First-principles data

| formula | system | functional | remark | log10 of the rate constant for desorption in s⁻¹ at 200 °C | log10 of the rate constant for desorption in s⁻¹ at 300 °C | log10 of the rate constant for desorption in s⁻¹ at 400 °C |
|---|---|---|---|---|---|---|
| CH<sub>3</sub>CCH(ads) on Al<sub>3</sub>Ta(110) with Al termination | - | detailed balance with unit sticking on optB88-vdW//rev-vdW-DF2 | the same calculation in rev-vdW-DF2 missed its lab check on binding energies | 0.2 | 3.1 | 5.2 |
| cyclo[C(CHCH<sub>3</sub>)CHCHCHCH] adsorbate on CsCl-type RuSi(110), Ru/Si-terminated | - | detailed balance with unit sticking on r2SCAN+rVV10//rev-vdW-DF2 | the same calculation in rev-vdW-DF2 missed its lab check on binding energies | -0.6 | 2.7 | 5.0 |
| cyclo[CH(CH<sub>2</sub>CH<sub>3</sub>)CH<sub>2</sub>CH<sub>2</sub>CH<sub>2</sub>CH<sub>2</sub>] surface species on cobalt (0001) | - | detailed balance with unit sticking on rev-vdW-DF2 | this method missed its lab check on binding energies | 9.2 | 10.4 | 11.3 |
| adsorbed cyclo[CH<sub>2</sub>CH<sub>2</sub>CH<sub>2</sub>CH<sub>2</sub>CH<sub>2</sub>CH<sub>2</sub>] on C54-phase TiSi<sub>2</sub>(111) (Si termination) | - | detailed balance with unit sticking on r2SCAN+rVV10//rev-vdW-DF2 | the same calculation in rev-vdW-DF2 missed its lab check on binding energies | 11.1 | 11.7 | 12.1 |
| MoOI<sub>2</sub>(ads) on Mo<sub>3</sub>Si(110) with Si termination | - | detailed balance with unit sticking on optB88-vdW//rev-vdW-DF2 | the same calculation in rev-vdW-DF2 missed its lab check on binding energies | -29.0 | -20.6 | -14.7 |
| SiCl<sub>3</sub>OCH(CH<sub>2</sub>N(CH<sub>3</sub>)<sub>2</sub>)(CH<sub>3</sub>) fragment on Ni–Si-terminated NiSi (111) | - | detailed balance with unit sticking on rev-vdW-DF2 | this method missed its lab check on binding energies | 4.3 | 6.8 | 8.6 |
| CH<sub>2</sub>CHOH/Ru(0001) adsorption system | - | detailed balance with unit sticking on optB88-vdW//rev-vdW-DF2 | the same calculation in rev-vdW-DF2 missed its lab check on binding energies | 3.0 | 5.6 | 7.4 |
| CH<sub>4</sub> adsorbed on CoSi(100) exposing both Co and Si atoms | - | detailed balance with unit sticking on r2SCAN+rVV10//rev-vdW-DF2 | the same calculation in rev-vdW-DF2 missed its lab check on binding energies; the slab's lower magnetic state isn't used | 10.7 | 11.1 | 11.3 |
| BH<sub>2</sub>N(CH<sub>3</sub>)<sub>2</sub>/Mo(321) adsorption system | - | detailed balance with unit sticking on optB88-vdW//rev-vdW-DF2 | the same calculation in rev-vdW-DF2 missed its lab check on binding energies | -5.8 | -1.7 | 1.2 |
| SiBr<sub>2</sub>Cl<sub>2</sub>(ads) on TaSi<sub>2</sub>(10-12) with Si termination | - | detailed balance with unit sticking on rev-vdW-DF2 | this method missed its lab check on binding energies | 12.5 | 13.2 | 13.7 |
| RuO<sub>3</sub>(ads) on RuAl(100) with Al termination | - | detailed balance with unit sticking on rev-vdW-DF2 | this method missed its lab check on binding energies | -50.6 | -38.6 | -30.1 |
| SiH<sub>3</sub>N(CH<sub>3</sub>)<sub>2</sub>(ads) on NbSi<sub>2</sub>(10-12) with Si termination | - | detailed balance with unit sticking on rev-vdW-DF2 | this method missed its lab check on binding energies; some starts fell apart, so it may be short-lived | 1.3 | 4.4 | 6.5 |
| RhF5 adsorbed on Rh(111) | - | detailed balance with unit sticking on r2SCAN+rVV10//rev-vdW-DF2 | the same calculation in rev-vdW-DF2 missed its lab check on binding energies; the slab's lower magnetic state isn't used | -40.0 | -29.9 | -22.8 |
| CH3Cl adsorbed on Si-terminated PtSi(011) (axes b < a < c) | - | detailed balance with unit sticking on optB88-vdW//rev-vdW-DF2 | the same calculation in rev-vdW-DF2 missed its lab check on binding energies | 11.3 | 11.8 | 12.1 |
| N<sub>2</sub>O/W(110) adsorption system | - | detailed balance with unit sticking on optB88-vdW//rev-vdW-DF2 | the same calculation in rev-vdW-DF2 missed its lab check on binding energies; some starts fell apart, so it may be short-lived | 8.0 | 9.2 | 10.0 |
| cyclo[CH<sub>2</sub>CH<sub>2</sub>CH<sub>2</sub>CHCH] adsorbed on the Si-terminated (011) surface of MnP-type RhSi (b < a < c) | - | detailed balance with unit sticking on rev-vdW-DF2 | this method missed its lab check on binding energies | 7.3 | 9.2 | 10.5 |
| Mo(CO)6 adsorbed on Si-terminated hexagonal MoSi2(10-11) | - | detailed balance with unit sticking on r2SCAN+rVV10//rev-vdW-DF2 | the same calculation in rev-vdW-DF2 missed its lab check on binding energies | 12.2 | 12.8 | 13.2 |
| CH<sub>3</sub>CH(CH<sub>3</sub>)NCHCHNC(CH<sub>2</sub>)CH<sub>3</sub> adsorbed on CoAl(110) exposing both Al and Co atoms | - | detailed balance with unit sticking on rev-vdW-DF2 | this method missed its lab check on binding energies | -20.9 | -13.5 | -8.4 |
| C<sub>2</sub>H<sub>2</sub>/Ni(111) adsorption system | - | detailed balance with unit sticking on optB88-vdW//rev-vdW-DF2 | the same calculation in rev-vdW-DF2 missed its lab check on binding energies | -10.9 | -6.1 | -2.7 |
| Ir(CH<sub>2</sub>CHCH<sub>2</sub>)(CO)<sub>3</sub>/Ir(111) adsorption system | - | detailed balance with unit sticking on RPBE//rev-vdW-DF2 | the same calculation in rev-vdW-DF2 missed its lab check on binding energies; a bond is so stretched that an adsorbate may be little more than its pieces; a ligand is bound by another atom than usual; some starts fell apart, so it may be short-lived | 1.6 | 4.8 | 7.0 |
| AlH<sub>2</sub>(acac) on Al/Ir-terminated IrAl(110) | acac: acetylacetonate | detailed balance with unit sticking on RPBE//rev-vdW-DF2 | the same calculation in rev-vdW-DF2 missed its lab check on binding energies; a bond is so stretched that an adsorbate may be little more than its pieces | -11.2 | -6.2 | -2.7 |
| NO adsorbed on Al<sub>3</sub>Sc(111) exposing both Al and Sc atoms | - | detailed balance with unit sticking on rev-vdW-DF2 | this method missed its lab check on binding energies | -16.8 | -10.9 | -6.8 |
| HiPr-amd adsorbed on Co/Si-terminated CoSi2(110) | HiPr-amd: N,N'-diisopropylacetamidine | detailed balance with unit sticking on r2SCAN+rVV10//rev-vdW-DF2 | the same calculation in rev-vdW-DF2 missed its lab check on binding energies | -0.7 | 3.0 | 5.5 |
| Al(C2H5)3 adsorbed on Al/Rh-terminated RhAl(110) | - | detailed balance with unit sticking on r2SCAN+rVV10//rev-vdW-DF2 | the same calculation in rev-vdW-DF2 missed its lab check on binding energies | -1.6 | 2.0 | 4.5 |
| CH3C(CH2)CH3 adsorbed on Al/Ni-terminated NiAl(110) | - | detailed balance with unit sticking on r2SCAN+rVV10//rev-vdW-DF2 | the same calculation in rev-vdW-DF2 missed its lab check on binding energies | 10.4 | 11.2 | 11.8 |
| Si3H8 adsorbed on Si-terminated ZrSi2(021) (axes c < a < b) | - | detailed balance with unit sticking on optB88-vdW//rev-vdW-DF2 | the same calculation in rev-vdW-DF2 missed its lab check on binding energies; a pose with a barely broken bond is lower; some starts fell apart, so it may be short-lived | 9.6 | 11.0 | 11.9 |
| CH<sub>3</sub>NH<sub>2</sub>/HfSi(210) (Si termination, lattice parameters b < c < a) | - | detailed balance with unit sticking on optB88-vdW//rev-vdW-DF2 | the same calculation in rev-vdW-DF2 missed its lab check on binding energies | 1.1 | 3.7 | 5.5 |
| Cu(acac)2 adsorbed on Al-terminated θ-CuAl2(001) | acac: acetylacetonate | detailed balance with unit sticking on rev-vdW-DF2 | this method missed its lab check on binding energies; a bond is so stretched that an adsorbate may be little more than its pieces | -27.4 | -19.2 | -13.5 |
| WO<sub>2</sub>Cl adsorbed on the Si-terminated (112) surface of tetragonal WSi<sub>2</sub> | - | detailed balance with unit sticking on rev-vdW-DF2 | this method missed its lab check on binding energies | -31.3 | -22.6 | -16.5 |
| HCN(ads) on NiSi<sub>2</sub>(111) with Si termination | - | detailed balance with unit sticking on rev-vdW-DF2 | this method missed its lab check on binding energies | 8.5 | 9.9 | 10.9 |
| HI(ads) on Al<sub>3</sub>Ti(110) with Al termination | - | detailed balance with unit sticking on rev-vdW-DF2 | this method missed its lab check on binding energies; some starts fell apart, so it may be short-lived | 11.6 | 12.0 | 12.3 |
| HI/TiSi(210) (Si termination, lattice parameters b < c < a) | - | detailed balance with unit sticking on RPBE//rev-vdW-DF2 | the same calculation in rev-vdW-DF2 missed its lab check on binding energies | 13.4 | 13.6 | 13.7 |